First-principles data

| crystal | case | method | remark | result |
|---|---|---|---|---|
| gaseous ZrCl4(CO)⁻ | doublet, anion of: carbonyltetrachlorozirconium | ωB97X-D3(BJ) | - | vibrational zero-point energy 0.314 eV; harmonic frequency of the softest vibrational mode 30 1/cm; highest harmonic frequency ω_max 2012 1/cm |
| gaseous InMe(NiPr2)⁻ | singlet, anion of: (diisopropylamido)(methyl)indium | ωB97X-D3(BJ) | - | vibrational zero-point energy 6.194 eV |
| gaseous TiCl3(NMe2)⁺ | doublet, cation of: trichloro(dimethylamido)titanium | ωB97X-D3(BJ) | - | vibrational zero-point energy 2.321 eV |
| gaseous SiCl2(SH) | name: dichloro(sulfanyl)silicon | ωB97X-D3(BJ) | - | vibrational zero-point energy 0.367 eV; harmonic frequency of the softest vibrational mode 137 1/cm; highest harmonic frequency ω_max 2745 1/cm |
| gaseous VH3⁻ | quartet, anion of: vanadium trihydride | ωB97X-D3(BJ) | - | vibrational zero-point energy 0.339 eV |
| gaseous LaF | name: lanthanum monofluoride | ωB97X-D3(BJ) | - | vibrational zero-point energy 0.034 eV; harm. freq. 556 1/cm |
| gaseous TeMeCl⁺ | doublet, cation of: chloro(methyl)tellurium | ωB97X-D3(BJ) | - | vibrational zero-point energy 1.030 eV; harmonic frequency of the softest vibrational mode 110 1/cm; highest harmonic frequency ω_max 3190 1/cm |
| gaseous TaCl3(NEtMe)⁺ | singlet, cation of: trichloro(ethylmethylamido)tantalum | ωB97X-D3(BJ) | - | vibrational zero-point energy 3.151 eV |
| gaseous Ru(NH2)3⁻ | singlet, anion of: triamidoruthenium | ωB97X-D3(BJ) | - | vibrational zero-point energy 2.049 eV |
| gaseous XeF⁺ | singlet, cation of: xenon monofluoride | ωB97X-D3(BJ) | - | vibrational zero-point energy 0.043 eV; harm. freq. 699 1/cm |
| gaseous SbF4⁻ | singlet, anion of: antimony tetrafluoride | ωB97X-D3(BJ) | - | vibrational zero-point energy 0.194 eV; harmonic frequency of the softest vibrational mode 113 1/cm; highest harmonic frequency ω_max 604 1/cm |
| gaseous SiPhCl3⁻ | doublet, anion of: trichloro(phenyl)silane | ωB97X-D3(BJ) | - | vibrational zero-point energy 2.602 eV |
| gaseous AlMe2⁻ | singlet, anion of: dimethylaluminium | ωB97X-D3(BJ) | - | vibrational zero-point energy 1.853 eV |
| gaseous PMe | name: methylphosphorus | ωB97X-D3(BJ) | - | vibrational zero-point energy 0.981 eV; harmonic frequency of the softest vibrational mode 724 1/cm; highest harmonic frequency ω_max 3124 1/cm |
| gaseous Ge(OEt)3 | name: triethoxogermanium | ωB97X-D3(BJ) | - | vibrational zero-point energy 5.783 eV |
| gaseous Sn(dmamp)2⁻ | doublet, rearranged, anion of: bis(1-dimethylamino-2-methyl-2-propoxo)tin | ωB97X-D3(BJ) | the ion is at best metastable | vibrational zero-point energy 10.846 eV |
| gaseous Hf(NHMe)(OMe)3 | name: trimethoxo(methylamido)hafnium | ωB97X-D3(BJ) | - | vibrational zero-point energy 4.832 eV |
| gaseous B(AsH3) | name: (arsine)boron | ωB97X-D3(BJ) | - | vibrational zero-point energy 0.641 eV; harmonic frequency of the softest vibrational mode 159 1/cm; highest harmonic frequency ω_max 2324 1/cm |
| gaseous PtO(OH)2 | name: dihydroxooxoplatinum | ωB97X-D3(BJ) | - | vibrational zero-point energy 0.859 eV; harmonic frequency of the softest vibrational mode 186 1/cm; highest harmonic frequency ω_max 3797 1/cm |
| gaseous AlMe3 | name: trimethylaluminium (TMA) | ωB97X-D3(BJ) | - | vibrational zero-point energy 2.892 eV |
| gaseous SiF3(NCO) | name: trifluoro(isocyanato)silane | ωB97X-D3(BJ) | - | vibrational zero-point energy 0.651 eV; harmonic frequency of the softest vibrational mode 23 1/cm; highest harmonic frequency ω_max 2416 1/cm |
| gaseous AuCl(PH3)⁻ | doublet, anion of: chloro(phosphine)gold | ωB97X-D3(BJ) | the ion may have a lower form | vibrational zero-point energy 0.662 eV; harmonic frequency of the softest vibrational mode 71 1/cm; highest harmonic frequency ω_max 2466 1/cm |
| gaseous LaMe3⁻ | doublet, anion of: trimethyllanthanum | ωB97X-D3(BJ) | - | vibrational zero-point energy 2.639 eV |
| gaseous SiF2(OH) | name: difluoro(hydroxo)silicon | ωB97X-D3(BJ) | - | vibrational zero-point energy 0.533 eV; harmonic frequency of the softest vibrational mode 182 1/cm; highest harmonic frequency ω_max 3917 1/cm |
| gaseous HfCl3(SMe)⁻ | doublet, anion of: trichloro(methanethiolato)hafnium | ωB97X-D3(BJ) | - | vibrational zero-point energy 1.141 eV |
| gaseous Pd(allyl)H⁻ | doublet, anion of: (allyl)hydridopalladium | ωB97X-D3(BJ) | - | vibrational zero-point energy 2.013 eV |
| gaseous Co(CO)(NO) | name: carbonyl(nitrosyl)cobalt | ωB97X-D3(BJ) | - | vibrational zero-point energy 0.396 eV; harmonic frequency of the softest vibrational mode 57 1/cm; highest harmonic frequency ω_max 2156 1/cm |
| gaseous CH2⁻ | doublet, anion of: methylene | ωB97X-D3(BJ) | - | vibrational zero-point energy 0.428 eV |
| gaseous GeCl3(NHMe)⁻ | doublet, anion of: trichloro(methylamino)germane | ωB97X-D3(BJ) | - | vibrational zero-point energy 1.573 eV |
| gaseous GaH2(NEtMe)⁻ | doublet, anion of: (ethylmethylamido)dihydridogallium | ωB97X-D3(BJ) | the ion is at best metastable | vibrational zero-point energy 3.305 eV |
| gaseous Si(OMe)3(OtBu)⁺ | doublet, cation of: (tert-butoxy)trimethoxysilane | ωB97X-D3(BJ) | - | vibrational zero-point energy 6.935 eV |
| gaseous TiCpCl | name: chloro(cyclopentadienyl)titanium | ωB97X-D3(BJ) | - | vibrational zero-point energy 2.318 eV |